First-principles data

crystal; case; theory; IAO partial charge of Hf [e]; intrinsic atomic orbital charge on the maltolate ligand [e]; mean IAO partial charge on the OH ligands [e]; sum of IAO atomic charges over the coordinated water molecule [e]; partial charge on the most positive H atom from intrinsic atomic orbital analysis [e]
[Hf(C6H5O3)(OH)3(H2O)] in water; "distorted octahedral, singlet, ligand bound by 1 carbonyl O and 1 phenolic O; ligand, in any protonation state: maltolate"; ωB97M-V/SMD//B3LYP-D4 with no outer waters; 1.71; -0.41; -0.49; 0.17; 0.437